Computed values

Formula  Symmetry  Case  Functional  Remark  Result
ZrGeSSe3  Cmc2_1  2D sheet, 2L  HSE06+D3  -  avg. NN distance rNN 2.396 angstrom; thickness between the outermost atoms 14.71 angstrom; average spacing between adjacent layers 7.700 angstrom
CdLiCs2F6  Fm-3m  -  DFT-r2SCAN  -  ΔEf -2.56 eV/atom
ZrTi4Co  P4/mmm  Ta substituting for Zr, 1 in 4  DFT-PBEsol  -  ΔE_sub 0.31 eV
VNbO5  Pnma  gold on the vanadium site (Au(V)), site fraction 1/4  DFT-r2SCAN  doubtful  total spin magnetic moment of the cell 0.500 μ_B; largest single-site spin moment (m_max) 0.156 μ_B